Simulation summary

According to GFN1-xTB (tight binding), ordered Si$_{0.5}$Ge$_{0.5}$ [Pm] (-3% strain applied along the [001] axis) has a lowest optical phonon at the zone centre (negative if imaginary) of 52.89 cm⁻¹. At the DFT-PBE level, HgZnTe2 [P3m1] (on the lattice of CdZnTe2) shows a lowest optical phonon at the zone centre (negative if imaginary) of 24.97 cm⁻¹. According to MACE-MPA-0 (machine-learned potential), Mg$_{3}$Cu$_{2}$O$_{5}$ [Immm] has a lowest optical phonon at the zone centre (negative if imaginary) of 55.57 cm⁻¹. According to DFT-PBEsol, Sr$_{2}$CaF$_{6}$ [Immm] (+1.2% equibiaxial strain in (001)) has a lowest optical phonon at the zone centre (negative if imaginary) of 110.9 cm⁻¹ and a mean electronic relative permittivity of 2.292. At the DFT-PBEsol level, delta-AuSn [P6$_{3}$/mmc] (+4.5% shear deformation between [0001] and [11$\bar{2}$0]) shows a lowest optical phonon at the zone centre (negative if imaginary) of 52.83 cm⁻¹. At the DFT (LDA) level, Be$_{2}$BiI [P3m1] shows a lowest optical phonon at the zone centre (negative if imaginary) of 37.27 cm⁻¹. At the MACE-MPA-0 (machine-learned potential) level, Sc$_{4}$Sb$_{2}$O [I4/mmm] shows a lowest optical phonon at the zone centre (negative if imaginary) of 68.26 cm⁻¹. At the MEAM (force field) level, fluorite-type platinum dialuminide [Fm$\bar{3}$m] (-1% equibiaxial strain in (001)) shows a lowest optical phonon at the zone centre (negative if imaginary) of -36.62 cm⁻¹. According to DFT-PBEsol, SrMgS$_{2}$ [P4/mmm] has a lowest optical phonon at the zone centre (negative if imaginary) of -79.62 cm⁻¹. At the SevenNet-l3i5 (machine-learned potential) level, La$_{3}$AlO$_{6}$ [Pm] shows a lowest optical phonon at the zone centre (negative if imaginary) of 80.26 cm⁻¹. At the DFT-PBEsol level, CsNO [Amm2] shows a lowest optical phonon at the zone centre (negative if imaginary) of 101.3 cm⁻¹. At the EAM (force field) level, Mo$_{3}$Co [Cmmm] (remark: doubtful: it relaxed to a cell whose proportions differ from the given one's by over 8%) shows a lowest optical phonon at the zone centre (negative if imaginary) of 71.26 cm⁻¹.